Simulation summary

When diffusion of the pair of substitutional B and a vacancy on Si sites along the (112)[1-10] symmetric tilt grain boundary in C11b WSi2 is calculated with DFT (PBEsol) (remark: not checked against measurements), the segregation energy from the same defect in bulk WSi2 (negative if bound) is -3.25 eV.